DFT results

MACE-MPA-0 (machine-learned potential) run on Ta5VAg2 [P-4m2] finished: lowest zone-center optical phonon frequency (negative if imaginary) = 56.15 cm-1
PBEsol run on CuIr₂Zr₂ [C2/c, no. 15] finished: lowest zone-center optical phonon frequency (negative if imaginary) = 50.35 cm-1
MACE-MPA-0 (machine-learned potential) run on C15 Pd₂Ca finished: lowest zone-center optical phonon frequency (negative if imaginary) = 66.76 cm-1
SevenNet-l3i5 (machine-learned potential) run on Cd₅BeSe₆ [P3m1, no. 156] finished: lowest zone-center optical phonon frequency (negative if imaginary) = 21.47 cm-1
PET-OMat-S (machine-learned potential) run on In₃AgAs₂Te₂ [P4̄m2, no. 115] finished: lowest zone-center optical phonon frequency (negative if imaginary) = 32.04 cm-1
r2SCAN+D3(BJ) run on C₅₂H₃₂N₆ [P1̄, no. 2], at 1 GPa (remark: doubtful: the cell isn't fully relaxed) finished: lowest zone-center optical phonon frequency (negative if imaginary) = 42.04 cm-1
SevenNet-0 (machine-learned potential) run on NiPt₅Fe₆ [Immm, no. 71] finished: lowest zone-center optical phonon frequency (negative if imaginary) = 14.78 cm-1
PET-OMAD-S (machine-learned potential) run on TaHf₂VSi₄ [Pmmm, no. 47] finished: lowest zone-center optical phonon frequency (negative if imaginary) = -81.58 cm-1
SevenNet-l3i5+D3(BJ) (machine-learned potential) run on GaCdSbS [R3m, no. 160] finished: lowest zone-center optical phonon frequency (negative if imaginary) = 44.35 cm-1
PET-OMAD-S (machine-learned potential) run on Al4N2AsSb [Pmm2] finished: lowest zone-center optical phonon frequency (negative if imaginary) = 47.17 cm-1
r²SCAN run on Zn₂CaS₃ [C2/m, no. 12] finished: lowest zone-center optical phonon frequency (negative if imaginary) = -69.91 cm-1, mean clamped-ion dielectric constant = 6.824, orientationally averaged refractive index in the long-wavelength limit = 2.612
PET-OMAD-S (machine-learned potential) run on AuCuTa₆ [P4/mmm, no. 123] finished: lowest zone-center optical phonon frequency (negative if imaginary) = 27.56 cm-1
SevenNet-l3i5 (machine-learned potential) run on ZnCa₂Sb₂ [C2/m, no. 12] finished: lowest zone-center optical phonon frequency (negative if imaginary) = 33.97 cm-1
PET-OMAD-S+D3(BJ) (machine-learned potential) run on GaLiC₄N₄ [P4̄3m, no. 215] finished: lowest zone-center optical phonon frequency (negative if imaginary) = 70.00 cm-1
PET-OMat-S (machine-learned potential) run on Pd₃CaGe [Imma, no. 74] finished: lowest zone-center optical phonon frequency (negative if imaginary) = 42.74 cm-1
SevenNet-0 (machine-learned potential) run on HfSc₂CdO₆ [P6̄m2, no. 187] finished: lowest zone-center optical phonon frequency (negative if imaginary) = -209.2 cm-1